Task: estimate the HSE06 ΔSCF on r²SCAN+rVV10 geometries result for a surface Zr atom (bonded to 6 O, and to S of the adsorbate; 1.2 Å below the adsorbate-free surface's top heavy atom) beside reacted MeSH (split into CH3S (on Zr) and H (on O)) on hydroxylated monoclinic ZrO2(-111), with 4.5 bridging OH per nm² (coverage 0.75 per nm²) (remark: its lab check passed, but had no case like this; its calibration, in a metal, may not carry over; other products may be lower; less sure for a transition metal in a compound).
Answer: EB(Zr 3d5/2) (adsorbate-free surface E_vac = 0, calibrated to one experimental line) 186.06 eV